wurtzite ZnS, (11-20) facet, film thickness 5.8 Å | DFT (LDA) | electron affinity χ 3.93 eV [measured: ZnS (cubic, F-43m): electron affinity = 3.9 eV (298 K)]
w-BN in P6_3mc, (11-20) facet, film thickness 6.4 Å | DFT-PBE (remark: doubtful: it includes the strain energy of another functional's geometry) | specific surface energy 2.24 J m⁻²
Sc4O3SeS2 in C2 | SevenNet-l3i5 (machine-learned potential) | G_VRH 32.83 GPa | polycrystalline Young's modulus (Hill) 88.63 GPa | ω_max(Γ) of the simulation cell 425.0 cm-1 | excess enthalpy over a mechanical mixture of R32 Sc4O3S3 and R32 Sc4O3Se3 1.782 meV/atom | Poisson's ratio (Hill) 0.350 | speed of sound (longitudinal, polycrystalline) 6.178 km/s
zirconium copper silicide (Zr3Cu4Si2) in P31m, In on the Si site (In_{Si}), 1 out of 6 | DFT-PBEsol | mean density of states in a window of roughly ±0.4 eV centred on E_F 0.434 states/eV per atom